## orthorhombic Hf0.5Zr0.5O2 between TiN(111) electrodes with 5.6 more O per nm², Ti atom (bonded to 2 O at 1.92 to 2.60 Å and 3 N at 2.03 to 2.04 Å; in the electrode's outer plane that the polarization points away from) in a stack
PBEsol ΔSCF on r²SCAN geometries results
remark: atoms' shifts narrowly missed their lab check; one small model of the interface; the oxide has a head-to-head domain wall
core-level Ti 2p3/2 binding energy (from the Fermi level, calibrated to one measured line): 455.25 eV
core-level Ti 2p binding-energy shift (relative to the mean line inside the electrode): -0.35 eV
initial-state part of the Ti 2p shift (relative to the mean line inside the electrode): -0.32 eV
final-state (screening) part of the Ti 2p shift (relative to the mean line inside the electrode): -0.03 eV

## freestanding HfO2 membrane with (010) faces and 6 cation layers, derived from the polar oIII polymorph (Pca2_1), polar axis along c, under -1.5% biaxial strain, clean surfaces
HSE06 on r²SCAN+rVV10 geometries results
remark: this method missed its lab check; the k-mesh can miss a band edge
ionisation energy (from the bulk band edge, mean of both faces): 8.79 eV

## e + YFCl2 → Cl + YFCl+ + 2e (dissociative ionization, gas phase)
CCSD(T)//ωB97X-D3(BJ) results
remark: not checked against measurements
thermochemical threshold energy at 0 K: 11.86 eV

## intermediate complex in the ligand exchange ZrCl4 + AlH3 → ZrHCl3 + AlH2Cl in the gas phase, singlet state, old and new bonds both present
ωB97M-V//ωB97X-D3(BJ) results
remark: not checked against measurements
enthalpy at 298 K relative to the separated reactants: -101.5 kJ/mol

## H-adsorbed Ru(0001) (θ = 11.9 H/nm², initially adsorbate-free surface), reaction 1/2 H2(g) → H(surface), 0.76 nm² surface cell
rev-vdW-DF2//r²SCAN+rVV10 results
remark: r2SCAN+rVV10 missed its lab check
mean reaction energy (from zero up to this coverage): -0.57 eV
mean reaction energy (from 7.9 per nm² up to this coverage): -0.54 eV

## reaction Mo((CH3)3CNH)(NH)* → Mo((CH3)3CN)(NH)* + H* on Mo/N-terminated β-Mo2N(001)
RPBE//rev-vdW-DF2 results
remark: this method puts whole depositions too far uphill; the program warned about an electronic state
reaction energy (each species adsorbed separately): -0.40 eV

## Na atom inserted into amorphous Y2O3, net charge +1, mean of the cells
r2SCAN results
remark: a learned potential made the glass
Bader charge of Na (at the transition state of migration): 0.83 e
net spin moment (at the transition state of migration): 0 μB
distance from Na to its nearest atom (at the transition state of migration): 2.09 Å
strain energy of the glass (at the transition state of migration): 1.38 eV

## Al3Sc (Pm-3m), O trapped at a vacancy of Sc, O next to 3 Al
RPBE on rescaled r²SCAN geometries results
remark: not checked against measurements
binding energy of interstitial O to the vacancy (positive if they attract, without zero-point energy): 0.26 eV
binding energy of interstitial O to the vacancy (positive if they attract, with zero-point energy from r2SCAN): 0.26 eV

## Sn_5 cluster on the clean TiN(100) surface, most stable horizontal arrangement
r²SCAN+rVV10 results
shortest Sn-Sn distance within the cluster: 2.95 Å
shortest distance to a surface N atom: 2.23 Å
net Bader charge on the cluster: 0.07 e
net Hirshfeld spin moment on the cluster: 0.0 μB
adhesion energy against the free cluster frozen in this shape (positive if bound): 6.96 eV

## aqueous cleavage of the Si-O bond of Si(OH)3-OC2H5 (a cluster model of deposited SiO2) by HF2⁻, 3 additional explicit water molecules, 1 M etchant, associative mechanism
ωB97M-V/SMD//B3LYP-D4 results
remark: this method missed its lab check
electronic energy of the product complex relative to the separated reactants: -78.5 kJ/mol

## SiO2 in non-crystalline form, reaction Si-O + HCl → Si-Cl + H-O of one molecule with one Si-O bond, attack at the Si of one SiO4 unit, 1.63 Å bond picked for low final-state energy, leaving O shared by 2 Si with a bridging angle of 143°
PBE0-D3(BJ) on r²SCAN+rVV10 geometries results
remark: not checked against measurements; a learned potential made the glass
energy of the molecule beside the bond before it reacts (relative to the free gas and the empty glass): -0.45 eV

## perovskite SmScO3, stress-free, space group Pnma, pseudocubic axes a ≤ b ≤ c, single domain at 0 K and fixed strain
PBEsol results
remark: not checked against measurements
permittivity between fields of ±1 MV/cm (along a): 26.3
polarization induced by 1 MV/cm (along a): 2.24 μC/cm²
energy density stored at 1 MV/cm (along a): 1.12 J/cm³

## CoSi (P213), Ni on Si's site
RPBE + defect scattering theory results
remark: not checked against measurements; only the initial slope, as a whole at.% may add far less; may not be converged with the cell's size; it's magnetic in only some functionals
residual resistivity in the dilute limit: 402 μΩ cm per at.%

## RP-type layered perovskite Sr5Ti4O13, (001) film at +0.5% biaxial strain, space group Ccc2, the ideal Ruddlesden-Popper cell's axes a ≤ b
PBEsol on r²SCAN+rVV10 geometries results
remark: not checked against measurements; its symmetry isn't settled
mean Born effective charge of O along a: -3.13 e
mean Born effective charge of O along b: -3.13 e
mean Born effective charge of O along c: -3.01 e

## Si (Fd-3m), B on Si's site at the intrinsic stacking fault on (111), charge 0, with its carrier, as in a heavily doped crystal
PBEsol on rescaled r²SCAN geometries (VASP) results
remark: not checked against measurements; may be wrong, to judge by measurements
segregation energy (on the site nearest the fault plane, negative if bound): -0.007 eV
segregation energy (on the lowest site near the fault, negative if bound): -0.033 eV

## amorphous Ta2O5 with 4.7 OH per nm², reaction O-H* + Ru(dmbd)(CO)3 → O-Ru(CO)3(dmbd·H)* (Ru(dmbd)(CO)3 = tricarbonyl(2,3-dimethylbutadiene)ruthenium), 1.27 nm² cell
r²SCAN+rVV10 results
remark: this method missed its lab check on barriers; a lower path may exist; one patch of a glass that a learned potential made; the slab has a lower form
activation barrier (from the adsorbed state): 0.92 eV
transition-state energy (relative to the separated reactants): -0.25 eV

## free pair of neutral strontium and gold atoms, most stable electronic state found, plus sign indicates excess positive charge on the Au side
scalar-relativistic r²SCAN results
dipole moment (0.8 Å apart): -5.33 D
dipole moment (0.9 Å apart): -4.97 D
dipole moment (1 Å apart): -5.19 D
dipole moment (1.1 Å apart): -5.59 D
dipole moment (1.2 Å apart): -6.02 D
dipole moment (1.3 Å apart): -6.40 D

## amorphous oxide with a metal composition of In:Ga:Zn = 2:1:2, O vacancy (charge +1; the missing O was bonded to 2 In, 1 Ga and 1 Zn; nearest metals Zn at 1.9 Å, In at 2.2 Å, Ga at 2.4 Å, In at 2.6 Å and Zn at 3.1 Å)
HSE06 results
remark: not checked against measurements; a learned potential made the glass; it may ionize in a larger cell
energy relative to the mean of the two neighbouring charge states (positive if this form is never stable): 0.52 eV

## elementary step AlBr2* + * → AlBr* + Br* on W(110)
harmonic transition-state theory on rev-vdW-DF2 results
remark: this method missed its lab check on barriers; a bond is so stretched that an adsorbate may be little more than its pieces; the barrier may be far too high, as the path may not begin at the reactant's lowest pose; the path may not begin at the reactant's pose; the saddle is mainly another motion than the bond's breaking
log10 of the forward rate constant in s⁻¹ (200 °C): 8.1
log10 of the forward rate constant in s⁻¹ (300 °C): 8.8
log10 of the forward rate constant in s⁻¹ (400 °C): 9.3

## gas-phase reaction Al(CH3O)(CH3)2 → Al(CH3)2 + CH3O
a collision-limit estimate on r²SCAN-D4//PBE0-D3(BJ) with Lindemann falloff results
remark: not checked against measurements
log10 of an upper bound on the rate constant in s⁻¹ (300 °C, in 100 Pa of N2): -23.6

## added Cs atom in a-SiN:H (H content 20 at.%), net charge +1, mean of the cells
PBEsol on r²SCAN geometries results
remark: not checked against measurements; the glass is a bond-switching model; the guest binds to a flaw of the glass in some cells
barrier to migrate 10 Å from its lowest site: 4.43 eV

## C2 on Al-terminated θ-CuAl2(001)
rev-vdW-DF2 results
net Bader charge on the adsorbate: -2.67 e
work function change on adsorption (one adsorbate per 1.46 nm²): 0.09 eV
highest harmonic wavenumber of the adsorbate: 1193 cm-1

## the aqueous conversion of [Cu(C3H4N2)2]⁺ (linear, singlet, ligand bound by 2 ring N, protonated at ring N ×2) to [Cu(C3H4N2)2(H2O)]⁺ (trigonal planar, singlet, ligand bound by 2 ring N, protonated at ring N ×2), balanced by liquid water; ligand, in any protonation state: pyrazole
ωB97M-V/SMD//B3LYP-D4 with 12 explicit outer waters and a learned potential's vibrations results
remark: not checked against measurements; unsure by about 10 kJ/mol
standard Gibbs energy change at 25 °C: 7.0 kJ/mol

## LaIr5 (P6/mmm), r2SCAN structure
r²SCAN + Boltzmann transport with a constant mean free path results
remark: this method missed its lab check
apparent carrier density from the size of the mean Hall coefficient at 295 K: 4.02 ×10²² cm⁻³
Hall mobility at 295 K per nm of mean free path: 2.03 cm²/(V s)

## elementary step CHCHCHC* + * → CCHCHC* + H* on Ir(111)
rev-vdW-DF2 results
C-H distance in the transition state (breaking bond): 1.46 Å
magnitude of the transition state's imaginary frequency (rigid slab): 793 cm-1
net Bader charge on the adsorbate in the transition state: -0.61 e
zero-point correction to the forward barrier: -0.14 eV

## β-Si3N4(0001) surface with 6.0 NH2 and 6.0 NH groups per nm², etch step (*N)2SiF2 + NH3(g) → (*N)SiF2(NH2) + *NH (NH3 breaking the Si-N back bond; once the site has reacted with 1 HF; the site also has a dative bond to *NH2), 1.50 nm² surface cell
ωB97M-V//r²SCAN+rVV10 with a CCSD(T) cluster correction results
remark: not checked against measurements
adsorption energy before reaction (negative if bound): -0.42 eV

## Pca2₁ ZrO2 with La on 3.12% and Nb on 3.12% of the cation sites, relaxed lattice parameters and positions (zero stress), one Zr30LaNbO64 SQS, no configurational averaging
PBEsol results
mean static permittivity (at fixed strain): 27.6
static permittivity along the long axis a (at fixed strain): 23.5
static permittivity along b (at fixed strain): 30.4
static permittivity along the polar axis c (at fixed strain): 29.0

## gaseous TaF4(SMe), name: tetrafluoro(methanethiolato)tantalum
binary-encounter-Bethe (BEB) theory on Hartree-Fock orbitals with an ωB97M-V threshold results
remark: not checked against measurements; Hartree-Fock's electronic state may differ from DFT's
peak total electron-impact ionization cross section: 12.5 Å²
electron energy at the peak of the ionization cross section: 96 eV

## gas-phase reaction SiH3(GeH3) → SiH3 + GeH3
a collision-limit estimate on ωB97M-V//PBE0-D3(BJ) results
remark: not checked against measurements
log10 of an upper bound on the high-pressure rate constant in s⁻¹ (200 °C): -15.5
log10 of an upper bound on the high-pressure rate constant in s⁻¹ (300 °C): -9.7
log10 of an upper bound on the high-pressure rate constant in s⁻¹ (400 °C): -5.7

## tetragonal VAl3(103) surface (I4/mmm, #139), outer planes as cut: Al/Al/Al/V at depths of 0.0/0.6/1.1/1.7 Å, axes: 3.8 × 3.8 × 8.3 Å
rev-vdW-DF2 results
remark: not checked against measurements
work function: 3.96 eV

## amorphous Ga-Zn oxide (Ga:Zn = 1:2), O atom (bonded to 1 Ga and 3 Zn at 1.94 to 2.11 Å), defect-free, quenched sample 2
LAK on r²SCAN geometries results
remark: such values missed their lab check; a learned potential made the glass
quadrupole coupling C_Q of ¹⁷O: 2.65 MHz

## a-TiO2 (4.1 OH/nm²), reaction O-H* + RuCpEt(CO)2 → O-RuEt(CO)2* + CpH (RuCpEt(CO)2 = dicarbonyl(cyclopentadienyl)(ethyl)ruthenium), in-plane cell area 1.46 nm², pressure of the gas 10 Pa
transition-state theory on HSE06-D3(BJ)//r²SCAN+rVV10 results
remark: r2SCAN+rVV10 missed its lab check on sticking probabilities; a higher saddle may lie on the way; one patch of a glass that a learned potential made; with estimated vibrations
log10 of the net rate per site in s⁻¹, ignoring competing reactions (150 °C): -6.8
log10 of the net rate per site in s⁻¹, ignoring competing reactions (250 °C): -5.2
log10 of the net rate per site in s⁻¹, ignoring competing reactions (350 °C): -4.2
log10 of the net rate per site in s⁻¹, ignoring competing reactions (450 °C): -3.5